{"formula": "carbon substituting for hafnium near the interface of amorphous HfO2 on amorphous InGaZn4O7", "case": "1.2 Å from interface 1 in a-HfO2, coordinated by 5 O", "xc": "HISS", "remark": "one site in one model; includes a wider rearrangement of the stack; involves a charge at which the stack's own anions bond to each other; the same calculation in HSE06 missed its lab check", "(+2/0) charge transition level above the a-InGaZn4O7 VBM [eV]": 2.11}